Within r2SCAN+rVV10 with HSE06 band edges, BaO(100)/orthorhombic BaTiO<sub>3</sub>(100) is found to have a band offset VBM(BaO) − VBM(BaTiO<sub>3</sub>) of 0.167 eV and a band offset CBM(BaO) − CBM(BaTiO<sub>3</sub>) of -0.122 eV. Within r2SCAN+rVV10 with HSE06 band edges, SnS<sub>2</sub>(0001)/ZnSe<sub>2</sub>(110) is found to have a band offset VBM(SnS<sub>2</sub>) − VBM(ZnSe<sub>2</sub>) of -1.70 eV and a band offset CBM(SnS<sub>2</sub>) − CBM(ZnSe<sub>2</sub>) of -1.07 eV. Within r2SCAN+rVV10 with HSE06 band edges, PbSe(110)/CuAlS<sub>2</sub>(110) is found to have a band offset VBM(PbSe) − VBM(CuAlS<sub>2</sub>) of 0.520 eV and a band offset CBM(PbSe) − CBM(CuAlS<sub>2</sub>) of -2.30 eV. Within r2SCAN+rVV10 with HSE06 band edges, Amm2 BaTiO3(010) on P63/m Si3N4(10-10) is found to have a band offset VBM(BaTiO<sub>3</sub>) − VBM(Si<sub>3</sub>N<sub>4</sub>) of -0.790 eV and a band offset CBM(BaTiO<sub>3</sub>) − CBM(Si<sub>3</sub>N<sub>4</sub>) of -3.07 eV.